Simulation summary

| crystal | space group | functional | calculated energy gap [eV] |
|---|---|---|---|
| Ag<sub>2</sub>Ba<sub>3</sub>O<sub>5</sub> | Pbca, #61 | hybrid DFT (HSE06) | 1.87 |